First-principles data

With r²SCAN, we obtain for a Ga atom (bonded to 4 O; 3.61 Å from the defect) at an O vacancy (charge 0; the missing O was bonded to 1 In, 1 Ga and 1 Zn; nearest metals In at 1.6 Å, Ga at 1.7 Å, Zn at 2.2 Å, Zn at 3.0 Å and Ga at 3.6 Å) in glassy InGaZnO₄ (remark: such values missed their lab check; a learned potential made the glass) a NQCC C_Q for Ga-71 of -13.6 MHz and an EFG asymmetry parameter η of 0.69.